Calculated properties

At the DFT (PBE) level, Ti4Al2CN (P-3m1) shows an average DOS within approximately ±0.2 eV of the Fermi level of 0.465 states/eV per atom.
According to r2SCAN meta-GGA, CuAl5 (P2/m) has an average DOS within approximately ±0.2 eV of the Fermi level of 0.372 states/eV per atom, a direction-averaged ωp of 9.469 eV and a direction-averaged ρλ of 7.014 10⁻¹⁶ Ω m².
According to DFT (PBE), A15 GaNb3 (with the lattice vectors of Nb3Sn) has an average DOS within approximately ±0.2 eV of the Fermi level of 1.663 states/eV per atom.
According to DFT (PBE), B2 AgSc (Pm-3m) has an average DOS within approximately ±0.2 eV of the Fermi level of 0.870 states/eV per atom and a mean Fermi velocity ⟨vF⟩ of 4.298 10⁵ m/s.
According to DFT (PBEsol), rock-salt CdTe (Fm-3m) has an average DOS within approximately ±0.2 eV of the Fermi level of 0.466 states/eV per atom, a mean Fermi velocity ⟨vF⟩ of 5.935 10⁵ m/s and an energy relative to zinc blende of 125.0 meV atom⁻¹.
At the DFT (PBEsol) level, TiNbN2 (P4/nmm) (with the lattice vectors of HfTiN2) shows an average DOS within approximately ±0.2 eV of the Fermi level of 0.471 states/eV per atom.
At the r2SCAN meta-GGA level, W2TaMo (P4/mmm) shows an average DOS within approximately ±0.2 eV of the Fermi level of 0.352 states/eV per atom, a mean Fermi velocity ⟨vF⟩ of 8.050 10⁵ m/s, an arithmetic mean of the Voigt and Reuss shear moduli of 124.4 GPa, a VRH Young's modulus of 324.9 GPa, a C11 of 437.1 GPa and a C12 of 223.7 GPa.
According to DFT (PBEsol), CuK2Br4 (P4/mmm) (with the lattice vectors of K2PdBr4) (remark: doubtful) has an average DOS within approximately ±0.2 eV of the Fermi level of 0.355 states/eV per atom and a maximum spin magnetic moment on a single atom of 0.261 μ_B.
According to PBE+SOC, α-Sc has an average DOS within approximately ±0.2 eV of the Fermi level of 1.940 states/eV per atom and a mean Fermi velocity ⟨vF⟩ of 2.346 10⁵ m/s.
According to DFT (PBEsol), rock-salt LaTe ((111) in-plane biaxial strain of -4.5%) has an average DOS within approximately ±0.2 eV of the Fermi level of 0.601 states/eV per atom, a mean Fermi velocity ⟨vF⟩ of 6.855 10⁵ m/s, a direction-averaged ωp of 4.942 eV, an intraband plasma frequency ωp (E ∥ ab) of 4.950 eV, a Drude ħω_p (c-axis component) of 4.926 eV and a direction-averaged ρλ of 14.78 10⁻¹⁶ Ω m².
At the DFT (PBEsol) level, zinc-blende FeN shows an average DOS within approximately ±0.2 eV of the Fermi level of 0.645 states/eV per atom, a mean Fermi velocity ⟨vF⟩ of 3.708 10⁵ m/s, an arithmetic mean of the Voigt and Reuss shear moduli of 77.98 GPa, a VRH Young's modulus of 215.4 GPa, a C11 of 364.4 GPa and a C12 of 270.5 GPa.
According to DFT (PBEsol), Hf2Si (I4/mcm) (with the lattice vectors of Ta2Si) has an average DOS within approximately ±0.2 eV of the Fermi level of 0.406 states/eV per atom, a direction-averaged ωp of 4.152 eV, an intraband plasma frequency ωp (E ∥ ab) of 3.665 eV, a Drude ħω_p (c-axis component) of 4.984 eV, a direction-averaged ρλ of 15.06 10⁻¹⁶ Ω m² and a basal-plane ρλ of 17.42 10⁻¹⁶ Ω m².
According to DFT-LDA, CsCl-type AgMg has an average DOS within approximately ±0.2 eV of the Fermi level of 0.269 states/eV per atom and a mean Fermi velocity ⟨vF⟩ of 12.80 10⁵ m/s.
At the SCAN level, CoLiTe2 (R-3m) shows an average DOS within approximately ±0.2 eV of the Fermi level of 0.221 states/eV per atom and a mean Fermi velocity ⟨vF⟩ of 2.927 10⁵ m/s.
According to DFT (PBEsol), Al (Fm-3m) has an average DOS within approximately ±0.2 eV of the Fermi level of 0.384 states/eV per atom, a mean Fermi velocity ⟨vF⟩ of 14.90 10⁵ m/s, an arithmetic mean of the Voigt and Reuss shear moduli of 35.23 GPa, a VRH Young's modulus of 92.56 GPa, a C11 of 122.3 GPa and a C12 of 63.01 GPa. In experiments on it, the shear modulus is 26.2 GPa (high purity, annealed), the Young's modulus is 70 GPa (fcc), the C11 is 106.75 GPa (single crystal, 298 K) and the C12 is 62 GPa (fcc, single crystal, 298 K).
At the PBE+SOC level, Ni2YSi2 (I4/mmm) shows an average DOS within approximately ±0.2 eV of the Fermi level of 0.616 states/eV per atom.
According to r2SCAN meta-GGA, In2Pt (Fm-3m) has an average DOS within approximately ±0.2 eV of the Fermi level of 0.361 states/eV per atom and a mean Fermi velocity ⟨vF⟩ of 11.91 10⁵ m/s.
At the r2SCAN meta-GGA level, D022 Ga3Ta shows an average DOS within approximately ±0.2 eV of the Fermi level of 0.155 states/eV per atom and a mean Fermi velocity ⟨vF⟩ of 3.859 10⁵ m/s.
At the r2SCAN meta-GGA level, VTiC (R3m) shows an average DOS within approximately ±0.2 eV of the Fermi level of 0.829 states/eV per atom, a mean Fermi velocity ⟨vF⟩ of 2.843 10⁵ m/s, a direction-averaged ωp of 4.269 eV, an intraband plasma frequency ωp (E ∥ ab) of 4.061 eV, a Drude ħω_p (c-axis component) of 4.655 eV and a direction-averaged ρλ of 9.177 10⁻¹⁶ Ω m².
According to DFT (PBE), fluorite-type LaH2 (Fm-3m) ((001) in-plane biaxial strain of -1%) has an average DOS within approximately ±0.2 eV of the Fermi level of 0.324 states/eV per atom, a mean Fermi velocity ⟨vF⟩ of 5.000 10⁵ m/s, an E_strain of 0.932 meV atom⁻¹ and a mean in-plane normal stress in the tension-positive convention of -0.888 GPa.
According to DFT (PBEsol), MoW2 (P-3m1) has an average DOS within approximately ±0.2 eV of the Fermi level of 0.499 states/eV per atom, a mean Fermi velocity ⟨vF⟩ of 7.943 10⁵ m/s, a direction-averaged ωp of 7.987 eV, an intraband plasma frequency ωp (E ∥ ab) of 7.926 eV, a Drude ħω_p (c-axis component) of 8.110 eV and a direction-averaged ρλ of 7.272 10⁻¹⁶ Ω m².
According to DFT (PBEsol), rhombohedral Sb (R-3m) (remark: doubtful) has an average DOS within approximately ±0.2 eV of the Fermi level of 0.082 states/eV per atom and a direction-averaged ωp of 2.496 eV.
According to DFT (PBEsol), Zn2BaSi2 (I4/mmm) (with the lattice vectors of BaMg2Si2) has an average DOS within approximately ±0.2 eV of the Fermi level of 0.226 states/eV per atom.
At the DFT (PBEsol) level, hcp Mg (P63/mmc) shows an average DOS within approximately ±0.2 eV of the Fermi level of 0.428 states/eV per atom, a direction-averaged ωp of 7.675 eV, an intraband plasma frequency ωp (E ∥ ab) of 7.467 eV, a Drude ħω_p (c-axis component) of 8.075 eV, a direction-averaged ρλ of 9.772 10⁻¹⁶ Ω m² and a basal-plane ρλ of 10.19 10⁻¹⁶ Ω m².
According to optB88-vdW, NaCl-type LaS ((001) in-plane biaxial strain of -1%) has an average DOS within approximately ±0.2 eV of the Fermi level of 0.487 states/eV per atom, a mean Fermi velocity ⟨vF⟩ of 8.281 10⁵ m/s, an E_strain of 3.621 meV atom⁻¹ and a mean in-plane normal stress in the tension-positive convention of -2.358 GPa.
According to vdW-DF-cx, TaSiC2 (P-4m2) has an average DOS within approximately ±0.2 eV of the Fermi level of 0.242 states/eV per atom.
At the DFT (PBE) level, MoTaNb (I4mm) (with the lattice vectors of NbWMo) shows an average DOS within approximately ±0.2 eV of the Fermi level of 0.878 states/eV per atom and a mean Fermi velocity ⟨vF⟩ of 5.336 10⁵ m/s.
At the DFT (PBE) level, InRu2W (Fm-3m) shows an average DOS within approximately ±0.2 eV of the Fermi level of 1.243 states/eV per atom and a mean Fermi velocity ⟨vF⟩ of 2.048 10⁵ m/s.
At the LDA (VWN) level, Hf3ZrN4 (Pm-3m) shows an average DOS within approximately ±0.2 eV of the Fermi level of 0.311 states/eV per atom.
According to DFT (PBEsol), Nb2ZrC3 (P-3m1) (with the lattice vectors of TaNb2C3) has an average DOS within approximately ±0.2 eV of the Fermi level of 0.303 states/eV per atom, a direction-averaged ωp of 5.793 eV, an intraband plasma frequency ωp (E ∥ ab) of 5.827 eV, a Drude ħω_p (c-axis component) of 5.724 eV, a direction-averaged ρλ of 10.43 10⁻¹⁶ Ω m² and a basal-plane ρλ of 10.35 10⁻¹⁶ Ω m².
At the DFT (PBEsol) level, ZrVC2 (P-6m2) (with the lattice vectors of VTaC2) shows an average DOS within approximately ±0.2 eV of the Fermi level of 0.302 states/eV per atom, a mean Fermi velocity ⟨vF⟩ of 4.545 10⁵ m/s, a direction-averaged ωp of 3.869 eV, an intraband plasma frequency ωp (E ∥ ab) of 2.836 eV, a Drude ħω_p (c-axis component) of 5.369 eV and a direction-averaged ρλ of 16.48 10⁻¹⁶ Ω m².
At the DFT-LDA level, ThCr2Si2-type Co2ScSi2 shows an average DOS within approximately ±0.2 eV of the Fermi level of 0.485 states/eV per atom.